Calculated properties

Within r²SCAN, a Mo(V) center in ZrNbV4 (F-43m) (on 1 of 16 sublattice sites) is found to have an energy of substitution of -0.58 eV.
Within r²SCAN, Al substituting for Si (6-fold site) in ZrNi6Si4 (P-6m2) (1 in 12) is found to have an energy of substitution of 0.30 eV.
Zn substituting for Pd (site 4 of 4) in Nb2Pd9In (P4/mmm) (1 in 18) was studied in GGA-PBEsol, where its energy of substitution equals 0.86 eV.
Within optB88-vdW, Si substituting for As in MgPd7As2Te2 (I4/mmm) (1 in 4) (remark: doubtful: it includes the strain energy of another functional's geometry) is found to have an energy of substitution of -0.09 eV.